Simulation summary

Crystal	Space group	Case	Functional	Remark	Result
MgIn$_2$C$_2$	P$\bar{3}$m1	-	r2SCAN	-	theoretical smallest direct gap 0.17 eV
Mg$_6$Ni$_{16}$As$_7$	Fm$\bar{3}$m	-	r2SCAN	-	atomic volume 12.9 Å^3/atom
Zr$_2$TcRu	Fm$\bar{3}$m	-	r2SCAN	-	formation energy from the elements -0.59 eV atom⁻¹
BaAs$_2$	Pc	-	r2SCAN	-	net magnetic moment μ 0.00 μB per atom
Ta2Si	I4/mcm	(111) surface	r2SCAN	-	surface formation energy 2.75 J m-2
SrBiO3	P21/c	-	r2SCAN	-	calculated density 7.38 g cm⁻³; energy relative to the most stable decomposition products -4 meV per atom; atomisation energy per atom 4.49 eV atom⁻¹
Ba3Ca2Si2N6	C2/c	-	r2SCAN	-	calculated density 4.69 g cm⁻³; energy relative to the most stable decomposition products -35 meV per atom; atomisation energy per atom 4.95 eV atom⁻¹
Sc$_3$As$_2$	Pnma	-	r2SCAN	the magnetic order is undecided	net magnetic moment μ 0.17 μB per atom